At the r²SCAN + Boltzmann transport with a constant mean free path level, LiHg3 (No. 194) (DFT-r2SCAN optimised crystal structure) (remark: this method missed its lab check) shows a 295 K ordinary Hall coeff. (low field, B along a, − for electrons, + for holes) of -1.27 ×10⁻¹⁰ m³/C, an ordinary Hall coefficient R0 in the low-field limit (T = 295 K, H ∥ c, negative for electrons) of -1.40 ×10⁻¹⁰ m³/C and an orientationally averaged weak-field ordinary Hall coefficient at 295 K of -1.31 ×10⁻¹⁰ m³/C.
According to LAK + Boltzmann transport with a constant relaxation time, Nb2AlC MAX phase (P63/mmc) (r2SCAN structure) (remark: the same calculation in r2SCAN missed its lab check on Hall coefficients for a constant mean free path; so anisotropic that a polycrystal's value can lie far from the mean) has a 295 K ordinary Hall coeff. (low field, B along a, − for electrons, + for holes) of -4.45 ×10⁻¹⁰ m³/C, an ordinary Hall coefficient R0 in the low-field limit (T = 295 K, H ∥ c, negative for electrons) of -0.396 ×10⁻¹⁰ m³/C and an orientationally averaged weak-field ordinary Hall coefficient at 295 K of -3.10 ×10⁻¹⁰ m³/C.
At the r²SCAN with spin–orbit coupling + Boltzmann transport with a constant relaxation time level, BaAu2 (No. 191) (DFT-r2SCAN optimised crystal structure) (remark: the same calculation in r2SCAN missed its lab check on Hall coefficients for a constant mean free path) shows a 295 K ordinary Hall coeff. (low field, B along a, − for electrons, + for holes) of -5.21 ×10⁻¹⁰ m³/C, an ordinary Hall coefficient R0 in the low-field limit (T = 295 K, H ∥ c, negative for electrons) of -1.64 ×10⁻¹⁰ m³/C and an orientationally averaged weak-field ordinary Hall coefficient at 295 K of -4.02 ×10⁻¹⁰ m³/C.
According to r²SCAN with spin–orbit coupling + Boltzmann transport with a constant mean free path, Ca7Tl3N2 (Cmmm) (r2SCAN structure, axes c < a < b) (remark: the same calculation in r2SCAN missed its lab check; a component's sign depends on the scattering that is assumed; may not be converged; so anisotropic that a polycrystal's value can lie far from the mean) has a 295 K ordinary Hall coeff. (low field, B along a, − for electrons, + for holes) of -1.49 ×10⁻¹⁰ m³/C, a normal Hall coefficient at 295 K (low field along b, negative for n-type conduction) of 0.004 ×10⁻¹⁰ m³/C, an ordinary Hall coefficient R0 in the low-field limit (T = 295 K, H ∥ c, negative for electrons) of 19.0 ×10⁻¹⁰ m³/C and an orientationally averaged weak-field ordinary Hall coefficient at 295 K of 5.84 ×10⁻¹⁰ m³/C.
According to HSE06 + Boltzmann transport with a constant mean free path, Heusler YPd2Pb (No. 225) (DFT-r2SCAN optimised crystal structure) (remark: the same calculation in r2SCAN missed its lab check; the lattice has imaginary phonons at 295 K in one or more functionals) has an ordinary Hall coefficient R0 in the weak-field limit at 295 K (negative for electron-like carriers) of 2.89 ×10⁻¹⁰ m³/C.
At the r²SCAN with spin–orbit coupling + Boltzmann transport with a constant mean free path level, Hf2CuSi4 (No. 63) (r²SCAN geometry, c < a < b setting) (remark: the same calculation in r2SCAN missed its lab check; a component's sign depends on the scattering that is assumed; so anisotropic that a polycrystal's value can lie far from the mean) shows a 295 K ordinary Hall coeff. (low field, B along a, − for electrons, + for holes) of 9.67 ×10⁻¹⁰ m³/C, a normal Hall coefficient at 295 K (low field along b, negative for n-type conduction) of 0.014 ×10⁻¹⁰ m³/C, an ordinary Hall coefficient R0 in the low-field limit (T = 295 K, H ∥ c, negative for electrons) of 7.66 ×10⁻¹⁰ m³/C and an orientationally averaged weak-field ordinary Hall coefficient at 295 K of 5.78 ×10⁻¹⁰ m³/C.
At the LAK + Boltzmann transport with a constant mean free path level, Li3Tl (Fm-3m) (r2SCAN structure) (remark: the same calculation in r2SCAN missed its lab check) shows an ordinary Hall coefficient R0 in the weak-field limit at 295 K (negative for electron-like carriers) of 0.623 ×10⁻¹⁰ m³/C.
According to PBEsol + Boltzmann transport with a constant relaxation time, delta-AuSn (P63/mmc) (r2SCAN structure) (remark: the same calculation in r2SCAN missed its lab check on Hall coefficients for a constant mean free path) has a 295 K ordinary Hall coeff. (low field, B along a, − for electrons, + for holes) of -1.27 ×10⁻¹⁰ m³/C, an ordinary Hall coefficient R0 in the low-field limit (T = 295 K, H ∥ c, negative for electrons) of -1.69 ×10⁻¹⁰ m³/C and an orientationally averaged weak-field ordinary Hall coefficient at 295 K of -1.41 ×10⁻¹⁰ m³/C.
According to r²SCAN + Boltzmann transport with electron-phonon scattering, PtAg3 (No. 221) (remark: this method missed its lab check on Hall coefficients for a constant mean free path) has an ordinary Hall coefficient R0 in the weak-field limit at 295 K (negative for electron-like carriers) of -0.827 ×10⁻¹⁰ m³/C and a phonon-limited Hall mobility μH at 295 K of 32 cm²/(V s).
According to r²SCAN with spin–orbit coupling + Boltzmann transport with a constant relaxation time, MgNi6Ge6 (No. 191) (DFT-r2SCAN optimised crystal structure) (remark: the same calculation in r2SCAN missed its lab check on Hall coefficients for a constant mean free path; so anisotropic that a polycrystal's value can lie far from the mean) has a 295 K ordinary Hall coeff. (low field, B along a, − for electrons, + for holes) of -2.80 ×10⁻¹⁰ m³/C, an ordinary Hall coefficient R0 in the low-field limit (T = 295 K, H ∥ c, negative for electrons) of -3.15 ×10⁻¹⁰ m³/C and an orientationally averaged weak-field ordinary Hall coefficient at 295 K of -2.92 ×10⁻¹⁰ m³/C.
At the LAK + Boltzmann transport with a constant mean free path level, C15 ZrMo2 (DFT-r2SCAN optimised crystal structure) (remark: the same calculation in r2SCAN missed its lab check) shows an ordinary Hall coefficient R0 in the weak-field limit at 295 K (negative for electron-like carriers) of 0.126 ×10⁻¹⁰ m³/C.
According to HSE06 + Boltzmann transport with a constant mean free path, LaPt (No. 63) (DFT-r2SCAN optimised structure, a0 < c0 < b0) (remark: the same calculation in r2SCAN missed its lab check) has a 295 K ordinary Hall coeff. (low field, B along a, − for electrons, + for holes) of -1.20 ×10⁻¹⁰ m³/C, a normal Hall coefficient at 295 K (low field along b, negative for n-type conduction) of -0.273 ×10⁻¹⁰ m³/C, an ordinary Hall coefficient R0 in the low-field limit (T = 295 K, H ∥ c, negative for electrons) of -0.233 ×10⁻¹⁰ m³/C and an orientationally averaged weak-field ordinary Hall coefficient at 295 K of -0.569 ×10⁻¹⁰ m³/C.